| Formula | Symmetry | Theory | Remark | Result |
|---|---|---|---|---|
| Cu2FeInS4 (copper iron indium sulfide) | I-42m | r²SCAN | - | mean spins with what they induce (Fe) 4.78 μB |
| MnIO2 | R-3m | r²SCAN | - | mean spins with what they induce (Mn) 4.46 μB |
| Sr4ZnFe3O12 | Im-3m | r²SCAN | - | mean spins with what they induce (Fe) 3.45 μB |
| Sc2ZrAs | Cmcm | r²SCAN | - | mean spins with what they induce (Zr) 0.63 μB |
| LaCrSeO6 | P-31c | r2SCAN+U | - | mean spins with what they induce (Cr) 3 μB |
| Tl-1212 TlBa2PrCu2O7 | - | r²SCAN | - | mean spins with what they induce (Cu) 0.61 μB |
| Cs2Na(CO3)2 | R-3m | r²SCAN | - | mean spins with what they induce (O) 0.17 μB |
| VOSe | P3m1 | r²SCAN | - | mean spins with what they induce (V) 1.18 μB |
| SrEu2SbI3 | P4/mmm | r2SCAN+U | - | mean spins with what they induce (Eu) 6.96 μB |
| Na3Cr3TiS8 (sodium chromium titanium sulfide) | R-3m | r²SCAN | - | mean spins with what they induce (Cr) 3 μB |
| KMgNiAtO6 | P312 | r2SCAN+U | - | mean spins with what they induce (Ni) 2 μB |
| Sr2ZnPtO6 (strontium zinc platinum oxide) | C2/m | r²SCAN | - | mean spins with what they induce (Pt) 1.99 μB |
| Ti2MnPtC (titanium manganese platinum carbide) | P4/mmm | r²SCAN | - | mean spins with what they induce (Mn) 2.83 μB |
| RbMnAs2O7 | P-1 | r2SCAN+U | - | mean spins with what they induce (Mn) 4 μB |
| Ta-V-Ru compound TaVRu | I4mm | r²SCAN | - | mean spins with what they induce (V) 0.43 μB |
| CsBe2MoF8 (cesium beryllium molybdenum fluoride) | R-3 | r2SCAN+U | - | mean spins with what they induce (Mo) 3 μB |
| CuNiInF6 (copper nickel indium fluoride) | P-31c | r²SCAN | - | mean spins with what they induce (Ni) 2.08 μB |
| NiGa2S4 (nickel gallium sulfide) | C2 | r²SCAN | - | mean spins with what they induce (Ni) 2 μB |
| GdCuO2 (gadolinium copper oxide) | P6_3/mmc | r²SCAN | - | mean spins with what they induce (Gd) 7 μB |
| CoAl2S4 | Fd-3m | r²SCAN | - | mean spins with what they induce (Co) 2.94 μB |
| Ag2TaF8 (silver tantalum fluoride) | C2/m | r²SCAN | - | mean spins with what they induce (Ag) 0.50 μB |
| V-Co-Rh compound V4CoRh4 | I4/mmm | r²SCAN | - | mean spins with what they induce (V) 0.57 μB; mean spins with what they induce (Co) 1.03 μB |
| La3FeO6 (lanthanum iron oxide) | Cmc2_1 | r2SCAN+U | - | mean spins with what they induce (Fe) 5 μB |
| tetragonal SrCuO2 | - | r²SCAN | With all its spins parallel, the crystal lies 29 meV per spin above this order in r2SCAN, which is far less than in the model. So its spins don't follow the model, and none of these values can be relied on | mean spins with what they induce (Cu) 0.54 μB |